DFT results

1. AsHfNi4P3TiZr (Pm): r2SCAN alloy formation enthalpy from the Pm parent compounds HfZrTiNi4As4 and HfZrTiNi4P4 -10.81 meV/atom
2. GeSi3W2 (P21/m): r2SCAN volume 14 Å^3/atom
3. MgMo4O16Zn3 (C2): B3PW91 calculated Eg 4.1 eV
4. Pt2SnBi, (001) film, about 15 Å thick ({10-10} on the underlying hexagonal axes): PBEsol lattice parameter a 4.203 Å, lattice constant b 5.487 Å, mean nearest-neighbour distance 2.735 Å, z_max − z_min of the atomic positions 13.25 Å
5. AuInSTe (Cm): PBEsol volume 29 Å^3/atom
6. Co6NbTi5 (Immm): HSE06 (remark: doubtful: it includes the strain energy of another functional's geometry) E_f -0.1 eV per atom
7. Co2Fe3Ni4Pt3 (Pmm2), Ga substituting for Ni (next to 4 Fe, 2 Ni and 6 Pt), 1/16 substitution: PBEsol DOS within ~0.4 eV of EF 0.824 states/eV per atom, spin polarisation near the Fermi level -48.72 %, total spin moment ms of the cell 61.08 Bohr magnetons, max. atomic spin moment ms 3.001 Bohr magnetons
8. AgAu3Bi4Sr4 (P-43m): r2SCAN (remark: doubtful) DOS within ~0.4 eV of EF 0.112 states/eV per atom
9. Ca4N2Se (Cmcm), Br substituting for Se, 1/4 substitution: rSCAN total spin moment ms of the cell 0.926 Bohr magnetons, max. atomic spin moment ms 0.165 Bohr magnetons
10. BrGa2ITe2 (Cm), neutral I antisite on the Br site, 36-atom supercell, referenced to the pure elements: PET-OMat-S+D3(BJ) (machine-learned potential) formation enthalpy 0.4 eV
11. AcBrFI (R3m): rVV10 E_f -2.9 eV per atom
12. Al2Cu3GaSe6 (C2), P substituting for Se (site 4 of 6), 1/12 substitution: PBEsol ΔE_sub 1.0 eV
13. Ni2SbZr2 (P4/mbm), (100) face, slab thickness = 10.2 Å: r2SCAN DOS within ~0.2 eV of EF 0.635 states/eV per atom
14. A15 AuV3 (Pm-3n), Lu substituting for Au, 12.5% Lu doping: PBEsol DOS within ~0.4 eV of EF 1.354 states/eV per atom
15. Mg4Zr5 (I4/mmm), (100) surface, 4.7 Å film: vdW-DF3-opt1 (remark: doubtful: it includes the strain energy of another functional's geometry) surface energy σ 1.6 J m⁻²
16. Si3C2Ge (P1), P substituting for Si (site 1 of 6), 1 in 12: r2SCAN DOS within ~0.4 eV of EF 0.128 states/eV per atom
17. HfTi2Fe3Ir2RhGa3 (Cm): r2SCAN E_f -0.6 eV per atom
18. Al10Mn3 (P63/mmc), Co substituting for Al (12-fold site), 1/20 substitution: r2SCAN DOS within ~0.4 eV of EF 0.445 states/eV per atom, spin polarisation near the Fermi level -26.15 %, total spin moment ms of the cell 14.43 Bohr magnetons, max. atomic spin moment ms 2.501 Bohr magnetons
19. Ga3Sr3Zn8 (P-1), neutral Zn vacancy (9-fold site), 28-atom supercell, referenced to the pure elements: r²SCAN+rVV10 (remark: doubtful: a label or description may not fit the structure that was computed) formation enthalpy 0.6 eV
20. NiPd2 (I4/mmm), (001) face, slab thickness = 10.9 Å: HSE06 (remark: doubtful: it includes the strain energy of another functional's geometry) surface energy σ 1.2 J m⁻²
21. MoNbSSe5W (Cm): LDA (remark: doubtful: it includes the strain energy of another functional's geometry) E_f -0.8 eV per atom
22. Te4Zr5 (I4/m), (101) face, slab thickness = 7.2 Å: r2SCAN vacuum work function 3.7 eV
23. Ag2CaSe2 (P-3m1): r2SCAN calculated widest band gap in the vicinity of the Fermi level 1.014 eV, calculated ε(lowest unoccupied) − ε(highest occupied) 1.014 eV
24. Tl2ReCl6 (Fm-3m), (111) surface, 22.5 Å film: BLYP (remark: not the ground state) electron affinity 4.5 eV
25. Ga2In2PSb3 (P3m1), neutral interstitial P, 32-atom supercell, referenced to the pure elements: LDA (remark: doubtful: it includes the strain energy of another functional's geometry) formation enthalpy 1.9 eV
26. NbNi8Rh4W3 (I4/mmm): MACE-MPA-0 (machine-learned potential) Hill-averaged shear modulus GH 107.7 GPa, Young's modulus E in the Hill approximation 283.1 GPa, maximum zone-centre phonon frequency ω_max of the modelled cell 250.7 cm^-1, alloy formation enthalpy from the P4/mmm parent compounds WRhNi2 and NbRhNi2 -8.764 meV/atom, Poisson's ratio νH in the Hill approximation 0.314, polycrystalline P-wave velocity 5.716 km s⁻¹
27. InPd6W (P4/mmm): r²SCAN-L volume 16 Å^3/atom
28. Pt9TaY2 (P4/mmm), Gd substituting for Y, 1/4 substitution: PBEsol ΔE_sub 0.2 eV
29. MgSiPAs (Cc): PBEsol harmonic mean of the directional hole effective masses 0.282 m_e, Hill-averaged shear modulus GH 29.22 GPa, Young's modulus E in the Hill approximation 76.74 GPa, Poisson's ratio νH in the Hill approximation 0.313, polycrystalline P-wave velocity 5.992 km s⁻¹
30. MgPbSSe (P2/m): r2SCAN E_f -1.1 eV per atom
31. BaMnP (P4/nmm), (100) face, slab thickness = 9.4 Å: HSE06 DOS within ~0.2 eV of EF 0.445 states/eV per atom, spin polarisation near the Fermi level -12.12 %, max. atomic spin moment ms 3.029 Bohr magnetons
32. Ba4SnGe3O12 (P1): SevenNet-0+D3(BJ) (machine-learned potential) polycrystalline shear wave velocity 2.033 km s⁻¹, θD from the mean sound velocity 260.3 K